First-principles data

| compound | system | method | remark | result |
|---|---|---|---|---|
| N on O's site in amorphous In-Ga-Zn oxide (In:Ga:Zn = 1:1:2) | at an O site originally bonded to In at 2.04 Å, Zn at 2.07 Å, Zn at 2.10 Å, In at 2.17 Å, Fermi level at the conduction band minimum, against ½N2 and ½O2 | DD-PBE0 | a learned potential made the glass; not checked against measurements, and a related check on crystals missed; one site in one model | formation energy (charge +1) 5.69 eV; formation energy (charge -1) 3.19 eV |
| Al(acac) adsorbed on Al/Rh-terminated RhAl(110) | acac: acetylacetonate | rev-vdW-DF2 | this method missed its lab check | formation energy (against Al(s), CH4(g), H2O(g) and H2(g)) 1.95 eV |
| fluorine interstitial (F_i) in a-In-Ga-Zn-O with In:Ga:Zn = 1:1:4 | fluoride site at q = -1, bond lengths F–Ga 2.05 Å and F–In 2.22 Å, E_F at the CBM, referenced to ½F2 | DD-PBE0 | a learned potential made the glass; not checked against measurements; one site in one model; includes a lasting rearrangement of the glass | formation energy (charge -1) -3.61 eV |
| oxygen interstitial defect in a-In-Zn-O, In/Zn = 1/3 | mean over sites, E_F = E_c, versus ½O2 | HSE06 hybrid DFT | a learned potential made the glass; not checked against measurements, and a related check on crystals missed | formation energy (charge 0) 0.84 eV; formation energy (charge -2) -0.23 eV |
| CCCHCHCHCHCHCO/Cu(111) | - | RPBE//rev-vdW-DF2 | the same calculation in rev-vdW-DF2 missed its lab check | formation energy (against CH4(g), H2O(g) and H2(g)) 14.91 eV |
| CHNH/Rh(111) | - | r2SCAN+rVV10//rev-vdW-DF2 | the same calculation in rev-vdW-DF2 missed its lab check; the slab's lower magnetic state isn't used | formation energy (against CH4(g), NH3(g) and H2(g)) 1.01 eV |
| Ti(cyclo[CCHCHCHCH])(CH3)2Cp adsorbed on Si-terminated C49-TiSi2(021) (axes a < c < b) | - | optB88-vdW//rev-vdW-DF2 | the same calculation in rev-vdW-DF2 missed its lab check | formation energy (against Ti(s), CH4(g) and H2(g)) 10.21 eV |
| N on O's site in amorphous In-Zn oxide (In:Zn = 1:5) | at an O site originally bonded to Zn at 2.08 Å, Zn at 2.08 Å, In at 2.20 Å, In at 2.31 Å, Fermi level at the conduction band minimum, against ½N2 and ½O2 | HSE06 (relaxed in HSE06) | a learned potential made the glass; not checked against measurements, and a related check on crystals missed; one site in one model | formation energy (charge +1) 5.30 eV; formation energy (charge 0) 4.68 eV; formation energy (charge -1) 3.80 eV |
| Ta(CH3O)/Al3Ta(110) (Al-terminated) | - | optB88-vdW//rev-vdW-DF2 | the same calculation in rev-vdW-DF2 missed its lab check | formation energy (against Ta(s), CH4(g), H2O(g) and H2(g)) 1.04 eV |
| CCHCHC adsorbed on Al/Ir-terminated IrAl(110) | - | RPBE//rev-vdW-DF2 | the same calculation in rev-vdW-DF2 missed its lab check | formation energy (against CH4(g) and H2(g)) 6.36 eV |
| Cl dopant at the O site of amorphous In-Zn-O with cation ratio In:Zn = 1:2 | O site, originally CN = 4 with r(O–Zn) = 1.95, 2.03 Å and r(O–In) = 2.12, 2.51 Å, E_C − E_F = 0, w.r.t. ½Cl2 and ½O2 | HISS | a learned potential made the glass; not checked against measurements; one site in one model | formation energy (charge +1) 1.18 eV |
| F dopant at the O site of amorphous In-Ga-O with cation ratio In:Ga = 1:2 | O site, host d(O–Ga) = 1.88, 1.94, 2.03, 2.07 Å, E_F = E_CBM, μ = ½E(F2) and ½E(O2) | DD-PBE0 | a learned potential made the glass; not checked against measurements; one site in one model; includes a lasting rearrangement of the glass | formation energy (charge -1) 0.39 eV |
| SiCl2F on a NiSi(010) surface terminated by both Ni and Si atoms (indexed with b < a < c) | - | rev-vdW-DF2 | this method missed its lab check | formation energy (against HF(g), SiH4(g), HCl(g) and H2(g)) -3.82 eV |
| Si-terminated TiSi(210) slab with SiI2CH3 adsorbed (bulk axes b < c < a) | - | rev-vdW-DF2 | this method missed its lab check; some starts fell apart, so it may be short-lived | formation energy (against CH4(g), SiH4(g), HI(g) and H2(g)) -3.20 eV |
| interstitial O in amorphous In-Ga-Zn oxide (In:Ga:Zn = 5:1:3) | at a site where it rests at charge 0 as a peroxide ion, with O bonded to Zn at 2.02 Å, Zn at 2.10 Å, In at 2.23 Å, and O bonded to Zn at 2.00 Å, In at 2.31 Å, Fermi level at the conduction band minimum, against ½O2 | r2SCAN meta-GGA | a learned potential made the glass; not checked against measurements, and a related check on crystals missed; one site in one model | formation energy (charge 0) 0.42 eV; formation energy (charge -2) -1.01 eV |
| CH3CCHCCH/Mo(321) | - | r2SCAN+rVV10//rev-vdW-DF2 | the same calculation in rev-vdW-DF2 missed its lab check | formation energy (against CH4(g) and H2(g)) 3.29 eV |